formula & symmetry & method & remark & formation energy [eV per atom] \\
\hline
tetragonal Mg2SnTiO6 & P4/mmm, #123 & MACE-MPA-0 (machine-learned potential) & - & -2.14 \\
tetragonal HfMn4Al8 & I4/mmm, #139 & BLYP & - & -0.34 \\
GeAs2CSe5 & P3m1 & MACE-MPA-0 (machine-learned potential) & doubtful: it includes the strain energy of another functional's geometry & 0.40 \\
tetragonal W3P & I-42m, #121 & PBEsol & - & -0.20 \\
tetragonal LaNiSi & I41md, #109 & PBE & - & -0.73 \\
MgCu3O4 & Cm & PBE & - & -0.95 \\
orthorhombic CaMgB8 & Pmn21, #31 & LDA & doubtful: it includes the strain energy of another functional's geometry & -0.24 \\
La4TiCAs4 & P-6m2 & PET-OMat-S (machine-learned potential) & - & -0.72 \\
rhombohedral ordered In0.4Al0.6As0.8Sb0.2 & R3m, #160 & PET-OMat-S+D3(BJ) (machine-learned potential) & - & -0.21 \\
rhombohedral ordered In0.5Ga0.25Al0.25As & R3m, #160 & PBEsol & - & -0.26 \\
cubic MnPtAs & F-43m, #216 & PET-OMat-S (machine-learned potential) & - & -0.29 \\
Ga6NAs5 & P3m1 & PBEsol+D3(BJ) & doubtful: it includes the strain energy of another functional's geometry & -0.19 \\